First-principles data

| Compound | Case | Method | Remark | Result |
|---|---|---|---|---|
| amorphous TiO₂ surface with an OH density of 4.1 nm⁻² | inhibitor layer of ethanol (bound by EtOH + OH* → C2H5O* + H2O), in-plane cell area 1.46 nm² | ωB97M-V//r2SCAN+rVV10 | r2SCAN+rVV10 missed its lab check on layers' densities and losses; one patch of a glass that a learned potential made; sensitive to the site | ΔE per molecule added, θ = 0 → 0.7 nm⁻² -0.40 eV; ΔE per molecule added, θ = 0.7 → 1.4 nm⁻² -0.36 eV; ΔE per molecule added, θ = 1.4 → 2 nm⁻² -0.22 eV; ΔE per molecule added, θ = 2 → 2.7 nm⁻² -0.02 eV; ΔE per molecule added, θ = 2.7 → 3.4 nm⁻² 0.02 eV; ΔE per molecule added, θ = 3.4 → 4.1 nm⁻² 0.07 eV |
| unsupported 6-cation-layer ZrO₂ (110) slab cleaved from the tetragonal P42/nmc phase | planes indexed using lattice constants 3.6, 3.6, 5.2 Å, after adsorption of 1 NH₃ on each face of the 26 Å² cell | HSE06 on r2SCAN+rVV10 geometries | this method missed its lab check; it may have no barrier to the lower form; sensitive to the arrangement of H; only metastable; the k-mesh can miss a band edge | ionization energy (IE) from the bulk VBM to the higher of the two faces' vacuum levels 7.44 eV; bulk-referenced ionization potential on the side with the lower vacuum level 7.38 eV |
| the Si vacancy on Nb/Si-terminated C40 NbSi2(11-20) | ideal cut, lowest-energy termination | RPBE + transition-state theory with r2SCAN vibrations | the same calculation in r2SCAN missed its lab check on pure metals' adatoms; its lowest form is Si vacancy plus Si on Nb's site plus Nb on Si's site; a lower path may exist; this ideal face wouldn't be stable in equilibrium | base-10 logarithm of the defect diffusion coefficient (cm²/s) across [001] at 300 °C -13.5; log10 of the surface-layer thickness–diffusivity product for mass transport (δD, cm^3 s^-1), 100 °C, across [001], at exact stoichiometry -43.2; log10 of the surface-layer thickness–diffusivity product for mass transport (δD, cm^3 s^-1), 300 °C, across [001], at exact stoichiometry -31.1; log10 of the surface-layer thickness–diffusivity product for mass transport (δD, cm^3 s^-1), 400 °C, across [001], at exact stoichiometry -27.8 |
| gaseous CdI | name: cadmium monoiodide | PBE0-D3(BJ)//ωB97X-D3(BJ) | not checked against measurements | vertical ionization energy 8.12 eV; adiabatic ionisation energy 8.13 eV; EA_adiab 2.34 eV |
| 8-formula-unit BaTiO₃ perovskite supercell with 3 Sn substituted for Ti | one quasi-random cell, stress-free, space group Cm, pseudocubic axes a ≤ b ≤ c, single domain at 0 K and fixed strain | GGA-PBEsol | the same calculation in r2SCAN+rVV10 missed its lab check; the cell is polar, so this may be a frozen ferroelectric's response | mean static relative permittivity 32.5; static relative permittivity along the a axis 33.1; static relative permittivity along the b axis 32.1; static dielectric tensor component εcc 32.1 |
| V_O near the a-HfO₂/a-InGaZn₄O₇ interface | mixed Ga/In/Zn coordination (1/1/2), 2.0 Å inside a-InGaZn₄O₇ from interface 2 | TASK | one site in one model; one charge is only metastable; the glass itself may hold the carrier; the defect moves or rebonds away from this site; includes a wider rearrangement of the stack; not converged with the cell's size; a lower structure may be missing; the same calculation in HSE06 missed its lab check | thermodynamic transition level ε(+2/+1) relative to the valence band maximum of amorphous InGaZn₄O₇ 2.76 eV |
| Cl on O's site in amorphous In-Ga-Zn oxide (In:Ga:Zn = 1:3:2) | at an O site originally bonded to Ga at 1.79 Å, Zn at 1.94 Å, Zn at 2.10 Å, In at 2.41 Å, Fermi level at the conduction band minimum, against ½Cl2 and ½O2 | DD-PBE0 | a learned potential made the glass; not checked against measurements; one site in one model | charged-state formation energy (q = +1) 2.99 eV |
| GaN(10-10), with one F on each top Ga and one H on each top N | surface N atom (bonded to H and 3 Ga; donating an H bond to F; 1.6 Å below the surface's top heavy atom; one of 6 alike) | r2SCAN ΔSCF on r2SCAN+rVV10 geometries | its lab check passed, but had no case like this | N 1s BE (vs. E_vac, one-point calibration to experiment) 404.74 eV; ΔBE(N 1s) vs. the substrate peak 1.02 eV; N 1s CLS in the initial-state approximation, relative to the substrate peak 0.28 eV; ΔBE_final(N 1s) vs. substrate peak 0.74 eV |
| Ru(0001) surface with a 1/4 ML p(2×2) oxygen adlayer in hcp hollow sites | C atom (in C5O5W; bonded to O and W; one of 3 alike) of reacted W(CO)6 (split into C5O5W (on Ru) and CO (on Ru)), coverage 0.99 × 10¹⁴ cm⁻² | r2SCAN on r2SCAN+rVV10 geometries | other products may be lower | ground-state partial charge on C from Bader analysis 0.91 e; QTAIM charge of C in the presence of the core hole, including the hole's charge 0.26 e; ΔN_Bader of the adsorbate (core-hole state minus ground state, overestimates charge transfer) 0.96; initial-state C 1s CLS range over like atoms (max − min) 0.08 eV |
| gas-phase reaction Al(CH3CH(CH2)CH3)2Br → AlBr + CH3CH(CH3)CH2CH2CH(CH3)CH3 | - | r2SCAN+rVV10//PBE0-D3(BJ) | not checked against measurements | 298 K enthalpy of reaction 111.9 kJ/mol |
| bare W(110) versus amorphous Si3N4 with 4.3 NH2 and 4.3 NH per nm² | initial uptake of methoxo(methyl)bis(methylcyclopentadienyl)hafnium after the inhibitor (dimethylamino)trimethylsilane (100 Pa; a full layer wherever it stays), precursor at 10 Pa | transition-state theory on rev-vdW-DF2//r2SCAN+rVV10 (no better than guessing on published processes) | this method missed its lab check on sticking probabilities; first steps on ideal surfaces, not a film's selectivity; one patch of a glass that a learned potential made; the slab has a lower form; this approach missed its lab check on selectivity; uptake on W(110) is rough | decadic logarithm of the uptake rate ratio r(W(110))/r(Si₃N₄) at 150 °C -2.0; decadic logarithm of the uptake rate ratio r(W(110))/r(Si₃N₄) at 250 °C -1.5; decadic logarithm of the uptake rate ratio r(W(110))/r(Si₃N₄) at 350 °C -1.2 |
| gas-phase reaction Ni(CO)3(PF3) → Ni(CO)3 + PF3 | - | PBE0-D3(BJ) | - | length of the Ni-P bond to the dissociating ligand before dissociation 2.098 Å; total Mayer-Wiberg bond order to the leaving ligand 0.49; relaxed force constant of the bond that breaks 172 N/m; net Bader charge on the leaving group in the reactant 0.02 e; electronic dissociation energy to unrelaxed fragments 157 kJ/mol |
| monoclinic-phase (001) ZrO₂ on top of a-SiO₂ | model's only Zr atom bonded to five O in the monoclinic ZrO2 in a stack | PBEsol on HSE06 geometries | atoms' shifts narrowly missed their lab check; one small model of the interface | initial-state Zr 3d binding-energy shift (relative to the mean line inside the monoclinic ZrO2) -0.27 eV |
| rutile phase of TiO₂ | (100) film clamped to the lattice of SnO2, space group Pnn2 | HSE06 on r2SCAN+rVV10 geometries | not checked against measurements | calculated bandgap 3.71 eV |
| Gd-Nb co-doped m-ZrO₂ (P21/c), 3.12 cat% Gd and 3.12 cat% Nb | no applied stress, one SQS realization with cell contents Zr₃₀GdNbO₆₄ | LDA | not checked against measurements | mean optical dielectric constant 5.34 |
| monoclinic-phase (001) HfO₂ on top of a-SiO₂ | O atom (bonded to 3 Hf at 2.02 to 2.18 Å; 2.5 Å from the defect's centre; 3.2 Å into the monoclinic HfO2 from the interface) at an O vacancy (charge 0; 1.8 Å into the monoclinic HfO2 from the interface) in a stack | r2SCAN ΔSCF on HSE06 geometries | atoms' shifts narrowly missed their lab check; one small model of the interface | O 1s chemical shift relative to the same atom in the absence of the defect 0.09 eV |